First-principles data

When the cleavage of adsorbed Si2Cl6 into adsorbed SiCl2SiCl3 and one Cl adatom on the Si-terminated (021) face of TiSi2 in the C49 structure (lattice constants ordered a < c < b) is calculated with r2SCAN+rVV10//rev-vdW-DF2 (remark: the same calculation in rev-vdW-DF2 missed its lab check), the activation energy (Ea) relative to the adsorbed reactant state is 0.58 eV and the saddle-point energy with respect to the gaseous reactant is 0.09 eV.
When the dissociation of adsorbed CH3CH(CH3)OH into adsorbed CH3CH(CH2)OH and H on Ru(0001) at an EtCp precoverage of 1.9 nm⁻² (supercell area of 1.59 nm²) is calculated with optB88-vdW//rev-vdW-DF2 (remark: the same calculation in rev-vdW-DF2 missed its lab check on clean surfaces' barriers), the activation energy (Ea) relative to the adsorbed reactant state is 1.04 eV.
When breakdown of H2 already adsorbed on mixed cobalt/silicon-terminated CoSi(100) into 2 adsorbed hydrogen atoms is calculated with rev-vdW-DF2 (remark: this method missed its lab check), the activation energy (Ea) relative to the adsorbed reactant state is 0.43 eV and the saddle-point energy with respect to the gaseous reactant is -0.23 eV.
We ran RPBE//rev-vdW-DF2 on the surface reaction CH3CCHC(CH2)O_ads → CH3CCHC(CH)O_ads + H_ads on single-crystal Mo(321) and found that its activation energy (Ea) relative to the adsorbed reactant state is 1.11 eV.
We ran r2SCAN+rVV10//rev-vdW-DF2 on the elementary step SiF(CH3)2* + * → SiFCH3* + CH3* on W(110) (remark: the same calculation in rev-vdW-DF2 missed its lab check) and found that its activation energy (Ea) relative to the adsorbed reactant state is 0.51 eV.
When the surface reaction CH3CH(CH3)OH_ads → CH3CH(CH2)OH_ads + H_ads on single-crystal Ir(111) is calculated with rev-vdW-DF2 (remark: this method missed its lab check), the activation energy (Ea) relative to the adsorbed reactant state is 0.66 eV and the saddle-point energy with respect to the gaseous reactant is -0.20 eV.
When dissociation of adsorbed CHOH into adsorbed COH and an adsorbed H atom on Ni-terminated δ-Ni2Si(100) (axes b < a < c) is calculated with r2SCAN+rVV10//rev-vdW-DF2 (remark: the same calculation in rev-vdW-DF2 missed its lab check), the activation energy (Ea) relative to the adsorbed reactant state is 0.61 eV.
We ran r2SCAN+rVV10//rev-vdW-DF2 on SiBr2CH3* dissociation to CH3* + SiBr2* on Si-terminated MoSi2(112) (tetragonal phase) (remark: the same calculation in rev-vdW-DF2 missed its lab check) and found that its activation energy (Ea) relative to the adsorbed reactant state is 1.88 eV.
We ran RPBE//rev-vdW-DF2 on AlClI3(a) → AlClI2(a) + I(a) on RhAl(110)-Al/Rh (remark: the saddle is mainly another motion than the bond's breaking; further bonds break past the saddle) and found that its activation energy (Ea) relative to the adsorbed reactant state is 0.11 eV.
When the reaction MoHCp2* → MoCp2* + H* on Mo/N-terminated β-Mo2N(001) is calculated with optB88-vdW//rev-vdW-DF2 (remark: the same calculation in rev-vdW-DF2 missed its lab check), the activation energy (Ea) relative to the adsorbed reactant state is 0.31 eV.
When RuI2* → RuI* + I* on Ru/Si-terminated RuSi(110) with the CsCl structure is calculated with optB88-vdW//rev-vdW-DF2 (remark: the same calculation in rev-vdW-DF2 missed its lab check), the activation energy (Ea) relative to the adsorbed reactant state is 0.62 eV.
We ran r2SCAN+rVV10//rev-vdW-DF2 on the reaction SiHCl2* → SiCl2* + H* on Si-terminated CoSi2(111) (remark: the same calculation in rev-vdW-DF2 missed its lab check) and found that its activation energy (Ea) relative to the adsorbed reactant state is 0.23 eV.
When Al(C2H5)2* → Al(C2H5)* + C2H5* on Al/Ni-terminated NiAl(110) is calculated with optB88-vdW//rev-vdW-DF2 (remark: the same calculation in rev-vdW-DF2 missed its lab check; the saddle has no imaginary mode on a rigid slab), the activation energy (Ea) relative to the adsorbed reactant state is 0.47 eV.
When dissociation of adsorbed MoO2Br into MoO2* and Br* on Si-terminated Mo3Si(110) is calculated with RPBE//rev-vdW-DF2, the activation energy (Ea) relative to the adsorbed reactant state is 0.60 eV.
When the reaction RhCl2* → RhCl* + Cl* on Rh(111) is calculated with optB88-vdW//rev-vdW-DF2 (remark: the same calculation in rev-vdW-DF2 missed its lab check), the activation energy (Ea) relative to the adsorbed reactant state is 0.31 eV.
We ran r2SCAN+rVV10//rev-vdW-DF2 on the reaction CHC* → C2* + H* on Si-terminated NiSi2(111) (remark: the same calculation in rev-vdW-DF2 missed its lab check) and found that its activation energy (Ea) relative to the adsorbed reactant state is 1.29 eV.
When the surface reaction CH2OH_ads → CHOH_ads + H_ads on single-crystal Ni(111) is calculated with rev-vdW-DF2 (remark: this method missed its lab check), the activation energy (Ea) relative to the adsorbed reactant state is 0.43 eV.
We ran r2SCAN+rVV10//rev-vdW-DF2 on Al(CH2CHCH2)(C2H5)2* → Al(C2H5)2* + CH2CHCH2* on Al/Co-terminated CoAl(110) (remark: the same calculation in rev-vdW-DF2 missed its lab check; a bond is so stretched that an adsorbate may be little more than its pieces; the saddle has no imaginary mode on a rigid slab; the slab's lower magnetic state isn't used) and found that its activation energy (Ea) relative to the adsorbed reactant state is 0.13 eV.
When the reaction C2* → 2 C* on N-terminated ε-TaN(10-11) is calculated with r2SCAN+rVV10//rev-vdW-DF2 (remark: the same calculation in rev-vdW-DF2 missed its lab check; a much lower path may exist), the activation energy (Ea) relative to the adsorbed reactant state is 3.61 eV.
When the reaction cyclo[CH(Si)CHCHCHCH]* → (Cp)* + Si* on Si-terminated TaSi2(10-12) is calculated with optB88-vdW//rev-vdW-DF2 (remark: the same calculation in rev-vdW-DF2 missed its lab check), the activation energy (Ea) relative to the adsorbed reactant state is 0.96 eV.
When the reaction Ti(N(CH3)2)2(NH3)* → Ti(HN(CH3)2)(N(CH3)2)(NH2)* on N/Ti-terminated TiN(100) is calculated with rev-vdW-DF2 (remark: this method missed its lab check), the activation energy (Ea) relative to the adsorbed reactant state is 0.94 eV.
We ran r2SCAN+rVV10//rev-vdW-DF2 on the surface reaction CFCOH_ads → CFCO_ads + H_ads on single-crystal Cu(111) (remark: the same calculation in rev-vdW-DF2 missed its lab check) and found that its activation energy (Ea) relative to the adsorbed reactant state is 1.52 eV and its saddle-point energy with respect to the gaseous reactant is -1.68 eV.
When the reaction Cu(cyclo[CCH2CH2CHCHCH2CH2CH])(hfac)* → Cu(hfac)* + cyclo[CCH2CH2CHCHCH2CH2CH]* on Al-terminated θ-CuAl2(001) (hfac: hexafluoroacetylacetonate) is calculated with r2SCAN+rVV10//rev-vdW-DF2 (remark: the same calculation in rev-vdW-DF2 missed its lab check; the surface itself rearranges; the saddle has no imaginary mode on a rigid slab), the activation energy (Ea) relative to the adsorbed reactant state is 1.23 eV.
We ran optB88-vdW//rev-vdW-DF2 on the reaction SiCl3CH2CHCH2* → CH2CHCH2* + SiCl3* on Si-terminated MnP-type RhSi(011) (axes b < a < c) (remark: the same calculation in rev-vdW-DF2 missed its lab check) and found that its activation energy (Ea) relative to the adsorbed reactant state is 1.34 eV and its saddle-point energy with respect to the gaseous reactant is 0.11 eV.